Simulation summary

r2SCAN+D4 gives a tetragonal Ag1 Ba2 O6 Sb1(100) slab in I4/m (11.2 Å film) an electron affinity of 5.43 eV.
DFT-PBEsol predicts that a monoclinic Pt-Pd compound Pt3Pd7(100) slab in C2/m (13.7 Å film) has a theoretical band gap of 0.00 eV.
hybrid DFT (HSE06) gives a rhombohedral Ca1 Cl1 N1 Sr1(11-20) slab in R3m (7.5 Å film) an ionization energy of 3.06 eV.
DFT-PBEsol predicts that a (100)-oriented film of gold copper silicide (Au2Cu8Si) (about 13 Å thick (on the ordered crystal's own axes), with Ag for the outermost Au) has a theoretical band gap of 0.00 eV.
AM05 predicts that Nb-site Zr (Zr_Nb) in monoclinic F4 Nb1 O1 Tl1 in C2 (1 in 4) (remark: doubtful: it includes the strain energy of another functional's geometry) has a substitution energy of 0.47 eV.
hybrid DFT (HSE06) gives tetragonal rubidium calcium trichloride (RbCaCl3) in P4/mbm a formation energy of -2.39 eV per atom.
DFT (r2SCAN) predicts that the (110) surface of CdSiP2 in I-42d (18.0 Å film) has an ionization energy of 5.69 eV.
mBJ gives orthorhombic lanthanum yttrium aluminum oxide (LaYAl2O6) in Imm2 a theoretical band gap of 4.96 eV.
PBEsol+SOC predicts that Co substituting for Zr in cubic BaZrO3 in Pm-3m (1 in 8) (remark: doubtful) has a net spin moment of the cell of 1.003 μB and a largest spin moment on one atom of 0.759 μB.
r2SCAN+D3(BJ) gives a neutral Ga vacancy in a sheet of GaSF (48-atom cell, from the pure elements) a formation energy of 6.46 eV.
hybrid DFT (HSE06) gives Mo-site Ce (Ce_Mo) in A15 Mo3Ir (1 in 24) (remark: doubtful: it includes the strain energy of another functional's geometry) a substitution energy of 0.67 eV.
DFT (r2SCAN) gives monoclinic niobium nickel antimonide (Nb3Ni5Sb5) in C2 a lattice constant a of 13.04 Å, a lattice constant b of 5.945 Å, a lattice constant c of 9.236 Å, a density of 7.708 g/cm³, a mean distance to the nearest neighbour of 2.481 Å and a β of the conventional cell of 134.7 °.
TM predicts that β′-Mg9Si5 (remark: doubtful: it includes the strain energy of another functional's geometry) has a formation energy of -0.14 eV per atom.
DFT (r2SCAN) predicts that Mo-site Cr (Cr_Mo) in cubic perovskite BaMoO3 in Pm-3m (1 in 8) has a largest spin moment on one atom of 2.450 μB.
DFT (r2SCAN) predicts that a (100) film of MgPt2In (about 8 Å thick ({110} on the underlying tetragonal axes), with Sn for the outermost In) (remark: doubtful) has a density of states within about 0.2 eV of the Fermi level of 0.335 states/eV per atom.
hybrid DFT (HSE06) predicts that a cubic La-Ni-Sn compound La6NiSn2(111) slab in Fm-3m (17.6 Å film) has a theoretical band gap of 0.00 eV.
hybrid DFT (HSE06) gives tetragonal Ti-Co-Pt-Al compound TiCoPtAl in I-4m2 (remark: doubtful: the average over energy may be far from the value at the Fermi level itself, and can even change the other way) a density of states within about 0.4 eV of the Fermi level of 0.125 states/eV per atom.
PET-OMat-S (machine-learned potential) predicts that a rhombohedral Y-Ti-Sn compound YTi6Sn4(10-11) slab in R-3m (14.5 Å film) has a surface energy of 1.48 J/m².
hybrid DFT (HSE06) gives a tetragonal Au-Al compound AuAl(110) slab in I4/mcm (12.3 Å film) a theoretical band gap of 0.00 eV. In experiments on bulk AuAl (phase not stated), the band gap is 0 eV (metallic, no gap).
DFT (r2SCAN) gives triclinic Cs2 Li2 S1 Se1 in P-1 a hole mass (harmonic mean over directions) of 1.442 m_e and an energy of mixing from CsLiSe and CsLiS in the Cmcm structure of 1.674 meV/atom.
hybrid DFT (HSE06) predicts that a tetragonal Nb-Ru-Cu compound NbRuCu(110) slab in I4mm (9.1 Å film) has a work function of 4.58 eV.
DFT (r2SCAN) gives Ru-site Pt (Pt_Ru) in hexagonal Ru-Rh compound Ru3Rh in P63/mmc (1 in 18) a substitution energy of 0.12 eV.
hybrid DFT (HSE06) predicts that the (100) facet of tetragonal sodium aluminum iodide (NaAlI4) in I-4 (14.3 Å film) has a theoretical band gap of 4.84 eV.
hybrid DFT (HSE06) gives the (110) facet of orthorhombic vanadium molybdenum silicide (V2MoSi) in Ama2 (7.7 Å film) a theoretical band gap of 0.00 eV.
SG4 predicts that tetragonal Ba-In-Ga-Sn compound Ba2In3Ga4Sn in P-4m2 has a density of states within about 0.4 eV of the Fermi level of 0.350 states/eV per atom.
DFT (r2SCAN) predicts that the (110) surface of PuRu in Pm-3m (4.7 Å film) (remark: doubtful) has a surface energy of 1.19 J/m².
DFT-PBEsol predicts that Ag-site In (In_Ag) in monoclinic Au-Ag-Sn compound Au3Ag2Sn2 in C2/m (1 in 8) has a substitution energy of -0.21 eV.
r2SCAN+D3(BJ) predicts that the (11-20) surface of Nb2V2CN3 in P3m1 (4.3 Å film) (remark: doubtful: it includes the strain energy of another functional's geometry) has a surface energy of 3.23 J/m².
r2SCAN+D3(BJ)-ATM+SOC predicts that Li substituting for Sc in Sc2C in P-3m1 (1 in 18) has a density of states within about 0.4 eV of the Fermi level of 0.640 states/eV per atom.
DFT (r2SCAN) predicts that monoclinic magnesium mercury zinc telluride (MgHgZnTe3) in Cm has an electron effective mass of 0.11 electron masses.
DFT-PBEsol gives Mg-site Ag (Ag_Mg) in tetragonal cesium magnesium hydride (Cs3MgH5) in I4/mcm (1 in 4) a substitution energy of 2.19 eV.
HISS gives a (010)-oriented film of Pt-Ni compound PtNi2 (about 11 Å thick, with Pd for the outermost Ni) (remark: doubtful: the cells may be in different spin or electronic states, so their differences needn't come from the stated change) a density of states within about 0.2 eV of the Fermi level of 0.189 states/eV per atom, a spin polarisation near the Fermi level of 11.67 % and a largest spin moment on one atom of 1.412 μB.